vacancy on the Si site near the interface of SiO$_{2}$ on the polar faces of 4H-polytype SiC, model 4, in 4H-SiC, 1.3 Å from C-face SiO$_{2}$/4H-SiC(000-1) interface 2, site coordinated by 4 C
functional: HSE06
remark: one site in one model; one charge is only metastable; the defect moves or rebonds away from this site; this method missed its lab check; includes rebonding
vertical level above valence band of 4H-SiC (charge -3 to -2): 2.47 eV
relaxation energy after the vertical transition (charge -3 to -2): 1.78 eV
mass-weighted displacement ΔQ between the charge states (-2/-3): 11.9 amu^½ Å